Computed values

Q: What does GGA-PBE give for ScTaInC (P63mc) (remark: doubtful: it includes the strain energy of another functional's geometry)?
A: The formation enthalpy is -0.58 eV/atom.